## ordered W$_{0.5}$Mo$_{0.5}$N (#156), (11$\bar{2}$0) face, 8.7 Å film
PBEsol results
work function φ: 4.2 eV

## CuAl2-type NiTa$_{2}$, (101) face, 3.8 Å film
PBE results
work function φ: 4.2 eV

## Cu3Al2 (C2/m), (001) surface, 8.6 Å film
PBEsol results
work function φ: 4.1 eV

## Al$_{2}$CoMn (#123), (110) face, 7.9 Å film
PBEsol results
work function φ: 4.8 eV

## NiMo (#123), (110) face, 11.1 Å film
rSCAN results
work function φ: 4.4 eV

## carbon (#166), 2D sheet, 3 layers
PW91 results
remark: doubtful
work function φ: 4.3 eV
measured: C (graphene): work function = 4.5 eV (monolayer, undoped)

## PdNiGe2 (Pmc21), (010) surface, 17.8 Å film
r2SCAN results
work function φ: 4.3 eV

## tetrataenite (FeNi), (110) face, 8.9 Å film
PBEsol results
work function φ: 4.4 eV